{"compound": "BaLa2O3", "space_group": "P-3m1", "method": "HSE06", "calculated energy band gap [eV]": 0.0}
{"compound": "In2Al3AsSb4", "space_group": "R3m", "method": "HSE06", "calculated energy band gap [eV]": 0.4}
{"compound": "PbTi2O5", "space_group": "Pmmn", "method": "GW (G0W0 from HSE06)", "calculated energy band gap [eV]": 4.8}
{"compound": "Hg2Cd3S4Se", "space_group": "R3m", "system": "+3% biaxial strain in the (0001) plane", "method": "PBEsol", "calculated energy band gap [eV]": 0.0}
{"compound": "w-BN", "space_group": "P63mc", "system": "-4.5% uniaxial strain along [11-20]", "experimental value": "unstrained BN (phase not stated): band gap 6.4 eV (300 K, indirect)", "method": "r2SCAN", "calculated energy band gap [eV]": 5.3}
{"compound": "InGaAl2Sb3As", "space_group": "Cm", "method": "LDA", "calculated energy band gap [eV]": 0.0}
{"compound": "Cu5In", "space_group": "C2/m", "system": "+3% (001) biaxial strain, out-of-plane dimension fixed", "method": "PBEsol", "calculated energy band gap [eV]": 0.0}
{"compound": "Rb2Ca2SbBi", "space_group": "P4mm", "method": "HISS+SOC", "calculated energy band gap [eV]": 1.6}
{"compound": "SnSi3", "space_group": "P-4m2", "method": "HSE06", "calculated energy band gap [eV]": 0.8}
{"compound": "InGa5N6", "space_group": "P3m1", "method": "PBEsol+D3", "calculated energy band gap [eV]": 0.9}
{"compound": "sulfur(VI) oxide", "space_group": "P6322", "method": "HSE06", "calculated energy band gap [eV]": 0.9}
{"compound": "CaMgSn2O6", "space_group": "Imm2", "method": "HSEsol+SOC", "calculated energy band gap [eV]": 3.5}
{"compound": "Si2Cl", "space_group": "R-3m", "method": "HSE06", "calculated energy band gap [eV]": 1.8}
{"compound": "KScTe2", "space_group": "R-3m", "method": "HSE06", "calculated energy band gap [eV]": 1.6}
{"compound": "rubidium aluminate", "space_group": "I-42d", "method": "M06-SX", "calculated energy band gap [eV]": 6.1}
{"compound": "Ca3Al", "space_group": "Pm-3m", "method": "HSE06", "calculated energy band gap [eV]": 0.0}
{"compound": "LaSbS2F2", "space_group": "Pmn21", "system": "under biaxial strain of +2.25% in the (001) plane", "method": "DD-r2SCANH", "calculated energy band gap [eV]": 2.9}
{"compound": "Cd2Zn4S5Se", "space_group": "R3m", "method": "PBE0", "calculated energy band gap [eV]": 3.0}
{"compound": "In2Al3P2Sb3", "space_group": "R3m", "system": "under 1 GPa pressure", "method": "HSE06", "calculated energy band gap [eV]": 0.5}
{"compound": "HfScB4", "space_group": "P6/mmm", "method": "WC", "calculated energy band gap [eV]": 0.0}
{"compound": "Pb4S2SeTe", "space_group": "P4mm", "system": "+1.5% [100] uniaxial strain", "method": "rev-vdW-DF2", "calculated energy band gap [eV]": 0.3}
{"compound": "Al2B3N5", "space_group": "R3m", "system": "under 10 GPa pressure", "method": "SCAN0", "calculated energy band gap [eV]": 5.1}
{"compound": "Cu2HgBr2ClI", "space_group": "P1", "method": "B1WC", "calculated energy band gap [eV]": 1.6}
{"compound": "NaSrAlH6", "space_group": "F-43m", "system": "+3% shear, axes [001] and [110]", "method": "LDA", "calculated energy band gap [eV]": 2.2}